First-principles data

- reaction Ni(tmeda)(C2H5)Cl* + H* → Ni(tmeda)Cl* + C2H6* on Al-terminated NiAl(100), tmeda: tetramethylethylenediamine: harmonic transition-state theory on rev-vdW-DF2 (remark: this method missed its lab check on barriers; a bond is so stretched that an adsorbate may be little more than its pieces; a pose with a barely broken bond is lower; an earlier saddle may be higher) log10 of the forward rate constant in s⁻¹ (200 °C, per site at unit coverages) 13.0, log10 of the forward rate constant in s⁻¹ (300 °C, per site at unit coverages) 13.1, log10 of the forward rate constant in s⁻¹ (400 °C, per site at unit coverages) 13.1
- periclase (MgO), Al_Mg-Vac_Mg, charge 0, spin 1/2, about Cs symmetry, nucleus: O with 5 Mg at 2.14 to 2.22 Å, with the most spin: DFT-HSE06 (remark: HSE06, which gave the structure, may spread the hole too far; its structure isn't quite that of the measured centre) net p spin on the atom (in its PAW sphere) 0.625 electrons
- ZrSiO4 (space group I41/amd), Ba on Si's site, with the pure elements as reservoirs: DFT-HSE06 (remark: not checked against measurements) formation energy with Fermi level in mid gap 8.89 eV, most stable charge with Fermi level in mid gap -2 e, formation energy with Fermi level at valence band top (charge +3) 5.89 eV, formation energy with Fermi level at valence band top (charge +1) 7.95 eV, formation energy with Fermi level at valence band top (charge 0) 9.40 eV, formation energy with Fermi level at valence band top (charge -2) 15.35 eV
- amorphous InGaO_x (In/Ga = 2/1), O atom (neighbours Ga at 1.81 Å (which has 4 O), Ga at 1.90 Å (4 O), In at 2.13 Å (6 O); 3.4 Å from the defect) at an O vacancy (charge 0; the missing O was bonded to 1 In and 2 Ga; nearest metals In at 1.5 Å, Ga at 1.9 Å, In at 3.2 Å, Ga at 3.2 Å and Ga at 3.4 Å): DFT-r2SCAN (remark: not checked against measurements; a learned potential made the glass; includes a lasting rearrangement of the glass; with the core hole its sign may differ) initial-state O 1s binding-energy shift (relative to its element's mean in the defect-free film) -0.02 eV, initial-state O 1s binding-energy shift (relative to the same atom without the defect) 0.49 eV
- freestanding (001)-oriented monoclinic ZrO2 (P21/c) thin film with a thickness of 6 cation layers, 2×1 cell, bare, doped with 1 Ca for Zr and 1 O vacancy per 54 Å² cell, dopants in the outermost cation layer: one-shot HSE06 on r2SCAN+rVV10 orbitals and geometries (remark: not checked against measurements; the k-mesh can miss a band edge) ionisation energy (face near the dopants) 7.29 eV, ionisation energy (far face) 8.75 eV, electron affinity (face near the dopants) 2.05 eV, electron affinity (far face) 3.51 eV, theoretical band gap (counting any surface states) 5.24 eV
- amorphous Ga-Zn oxide (Ga:Zn = 1:2), O atom (bonded to 2 Ga and 1 Zn; 2.83 Å from the defect) at an O vacancy holding two H (charge 0; as two H on metals; the missing O was bonded to 1 Ga and 3 Zn; nearest metals Zn at 2.0 Å, Ga at 2.2 Å, Zn at 2.3 Å, Zn at 2.3 Å and Ga at 3.3 Å): DFT-r2SCAN (remark: such values missed their lab check; a learned potential made the glass) quadrupole coupling C_Q of ¹⁷O 5.30 MHz, field-gradient asymmetry η 0.69
- reaction Pt(CH3)3(Cp)* → Pt(CH3)3* + (Cp)* on Si-terminated PtSi(011) (axes b < a < c) precovered with 3.8 N(CH3)2 per nm², 1.58 nm² cell: optB88-vdW//rev-vdW-DF2 (remark: the same calculation in rev-vdW-DF2 missed its lab check on clean surfaces' barriers; the clean surface's value is doubtful; DFT didn't follow the whole path; it binds differently on the clean surface) energy of the transition state less that on the clean surface, both relative to the gas 0.74 eV
- (10-10) surface of AlN with one OH bonded to each outermost aluminum atom and one H to each outermost nitrogen atom, etch step *Al + *OH + HF(g) + H2O(g) → *Al-F + H2O(g) + H2O(g) (HF turning OH into H2O, with H2O as the proton's relay), 0.93 nm² cell: RPBE//r2SCAN+rVV10 (remark: not checked against measurements; the surface is metastable, as it has a lower form) co-adsorption energy of both molecules before reaction (negative if bound) -0.51 eV, reaction energy (from the separated reactants to the separated products) -0.51 eV, reaction energy (from the separated reactants to the separated products, at the best site found) -0.51 eV, reaction energy (from the separated reactants to the adsorbed products, before desorption) -0.46 eV, desorption energy of both gaseous products -0.05 eV
- hexagonal La2O3 (space group P-3m1), Ge_La-Si_La, charge -1, spin 1/2, about C1 symmetry, nucleus: Si with 4 O at 1.62 to 1.68 Å and 1 La at 3.22 Å, part of the defect, 4.25 Å from the atom with the most spin: r2SCAN on HSE06 geometries (remark: this charge is never the stable one) net spin on the atom (in its Voronoi cell) 0.002 electrons
- single Ir adatom at an A-type step on Ir(111) with 50% In in the edge row, at every other site: transition-state theory on RPBE with r2SCAN+rVV10's prefactor (remark: the same calculation in r2SCAN+rVV10 missed its lab check on barriers; the adatom is metastable, as it's lower once it enters or rearranges the surface; the added element's arrangement is assumed; the prefactor is assumed, and may be tenfold off) rate per path of descending the step by exchange (25 °C) 2.1e+09 s⁻¹, rate per path of descending the step by exchange (100 °C) 8.7e+09 s⁻¹, rate per path of descending the step by exchange (250 °C) 4.4e+10 s⁻¹, rate per path of descending the step by exchange (400 °C) 1.1e+11 s⁻¹
- bare Rh(111), intact adsorbed NH, coverage 1.01 per nm²: r2SCAN on r2SCAN+rVV10 geometries work function with the adsorbate 4.84 eV
- SiMe4 adsorbed on bare rutile SnO2(110), coverage 0.78 per nm², reacted: split into SiC3H9 (on O) and CH3O (with O from the surface, unbound), 1 Si-C bond opened: rev-vdW-DF2//r2SCAN+rVV10 (remark: not checked against measurements; electrons probably enter the slab's conduction band, so it's sensitive to the cell and method; depends on the slab's thickness; other products may be lower) reactive adsorption energy from the gas (negative if exothermic) -1.12 eV
- wurtzite GaN, Li_Ga-Si_Ga, charge +1, spin 1, about C1 symmetry, nucleus: N with 3 Ga at 1.94 to 1.95 Å and 1 Li at 2.31 Å, with the most spin, mean of 2 alike: DFT-HSE06 isotropic ¹⁴N hyperfine coupling a 13.2 MHz, axial ¹⁴N hyperfine coupling b (A∥ = a + 2b) 17.7 MHz, quadrupole coupling eQVzz/h of ¹⁴N 4.31 MHz, field-gradient asymmetry η 0.02, net spin on the atom (in its Voronoi cell) 0.762 electrons, net s spin on the atom (in its PAW sphere) 0.019 electrons
- reaction AlH3(N(CH3)3)* → AlH3* + N(CH3)3* on Al-terminated γ-TiAl(110) precovered with 8.8 Cl per nm², 1.37 nm² cell: RPBE//rev-vdW-DF2 (remark: the surface itself rearranges; the layer rearranges into a lower form than its reference; an adsorbed state may be short-lived; it may split as it lands; the layer has a lower arrangement that the search missed; counts from the reactant's rearranged layer; the search may have missed a lower arrangement of the layer; may include a further rebuilding of the surface; the layer is metastable; only an estimate, as no saddle converged) activation barrier from the adsorbed reactant 0.98 eV
- cubic GaAs (space group F-43m), C_Ga substitutional defect in the Ga core of a 60° full dislocation, Burgers vector 1/2⟨110⟩, line along ⟨110⟩, glide plane (111), core structure: glide set, with a 5/7 ring and a single period, one defect per 16.0 Å of line: DFT-r2SCAN (remark: this method missed its lab check in Si) binding energy to the dislocation (positive if they attract, Fermi level 0.16 eV above the valence band) 1.59 eV, binding energy to the dislocation (positive if they attract, Fermi level 0.72 eV above the valence band) 2.31 eV
- melt-quenched amorphous InGaZnO4 (quench rate 3 K/ps), Ga atom (bonded to 4 O; 3.30 Å from the defect) at an O vacancy holding two H (charge +2; as one H on metal and a hydroxyl; the missing O was bonded to 2 In and 2 Zn; nearest metals In at 2.1 Å, In at 2.1 Å, Zn at 2.2 Å, Zn at 2.5 Å and Ga at 3.4 Å): LAK on r2SCAN geometries (remark: such values missed their lab check; a learned potential made the glass) quadrupole coupling C_Q of ⁷¹Ga 11.4 MHz
- hydroxylated monoclinic HfO2(-111) surface (2.3 terminal OH/nm², 2.3 bridging OH/nm²), Cl atom (bonded to S, and to Hf of the surface) of intact adsorbed SOCl2, coverage 0.76 per nm²: r2SCAN ΔSCF on r2SCAN+rVV10 geometries (remark: not checked against measurements; partly dissociated, with a bond stretched by over 18%; at best metastable, as a reacted form is lower) core-level Cl 2p3/2 binding-energy shift (relative to Cl bonded to S in gaseous SOCl2) -3.04 eV, initial-state part of the Cl 2p3/2 shift (relative to Cl bonded to S in gaseous SOCl2) -1.48 eV, final-state (screening) part of the Cl 2p3/2 shift (relative to Cl bonded to S in gaseous SOCl2) -1.56 eV
- CH3CH(CH3)OH(ad) → CH3C(CH3)OH(ad) + H(ad) on Mo(110) with toluene precoverage 1.1 nm⁻², 1.75 nm² cell: optB88-vdW//rev-vdW-DF2 (remark: the same calculation in rev-vdW-DF2 missed its lab check on clean surfaces' barriers; the clean surface's cell may differ in width) energy of the transition state less that on the clean surface, both relative to the gas 0.08 eV
- Si0.5Ge0.5(100), with OH on each dimer's Si and H on its Ge, on alternate sides of the row, C atom (in C2H5Zn; bonded to 3 H and C) of reacted ZnEt2 (split into C2H5Zn (on Ge and O) and C2H5 (on Si)), coverage 0.82 per nm²: PBEsol ΔSCF on r2SCAN+rVV10 geometries (remark: not checked against measurements; one random arrangement of the alloy; other products may be lower) core-level C 1s binding-energy shift (relative to C bonded to 3 H and C in gaseous ZnEt2) -0.81 eV
- pristine W(100), one impact of a neutral 25 eV He atom, incident along the normal, on a line that passes 1.81 Å from W at the top and 1.89 Å from W at the top, slab at 0 K, depths below the host's highest atom, negative above it: r2SCAN molecular dynamics (remark: the total energy wasn't well conserved; one trajectory, not a mean) kinetic energy of the slab (at 0.4 fs) 0.00 eV, kinetic energy of the slab (at 2.3 fs) 0.00 eV, kinetic energy of the slab (at 4.1 fs) 0.00 eV, kinetic energy of the slab (at 6 fs) 0.00 eV, kinetic energy of the slab (at 8 fs) 0.00 eV, kinetic energy of the slab (at 10 fs) 0.01 eV
- C substituting for O, with H added, near the a-SiO2/a-InGaZnO4 interface, 6.4 Å into the amorphous InGaZnO4 from interface 2: DFT-HSE06 (remark: one site in one model; its depth differs with its charge; this method missed its lab check) isotropic O-17 hyperfine coupling of the atom with the most spin (charge state +6) -35.8 MHz
- amorphous multicomponent oxide with In, Ga and Zn cations in a mole ratio of 5:1:3, O atom (neighbours In at 2.10 Å (which has 5 O), In at 2.13 Å (6 O), In at 2.17 Å (6 O), In at 2.55 Å (6 O)), defect-free, quenched sample 5, 1 eV broadening, energy scale calibrated to ZnO's measured peak: r2SCAN with a full core hole (remark: not checked against measurements; a learned potential made the glass) peak cross-section of the O K-edge absorption (1st of 3 peaks) 1.04 Mb, peak cross-section of the O K-edge absorption (2nd of 3 peaks) 0.88 Mb, peak cross-section of the O K-edge absorption (3rd of 3 peaks) 0.39 Mb
- amorphous multicomponent oxide with In, Ga and Zn cations in a mole ratio of 2:1:3, In atom (bonded to 6 O; 3.56 Å from the defect) at interstitial H (charge +1; as a hydroxyl; nearest metals Zn at 2.4 Å, In at 2.5 Å, Zn at 2.7 Å, In at 2.7 Å and Ga at 3.0 Å): DFT-r2SCAN (remark: not checked against measurements; a learned potential made the glass; includes a lasting rearrangement of the glass; without the cell's charged background, about 0.2 eV higher per unit of positive charge; with the core hole its sign may differ) initial-state In 1s binding-energy shift (relative to its element's mean in the defect-free film) -0.28 eV, initial-state In 1s binding-energy shift (relative to the same atom without the defect) 0.10 eV
- amorphous multicomponent oxide with In, Ga and Zn cations in a mole ratio of 2:1:1, O atom (neighbours Zn at 2.03 Å (which has 5 O), In at 2.08 Å (6 O), Zn at 2.08 Å (4 O), In at 2.10 Å (4 O); 3.17 Å from the defect) at an O vacancy holding one H (charge -1; as H on metal; the missing O was bonded to 1 In, 1 Ga and 1 Zn; nearest metals Ga at 1.5 Å, In at 1.9 Å, Zn at 2.4 Å, Ga at 3.4 Å and Ga at 3.6 Å): DFT-r2SCAN (remark: such values missed their lab check; a learned potential made the glass; it may ionize in a larger cell; metals trap two of the electrons, and in HSE06 such forms are almost never as stable as charge +1; the sign means little, as η is near 1) quadrupole coupling C_Q of ¹⁷O -2.53 MHz, field-gradient asymmetry η 0.86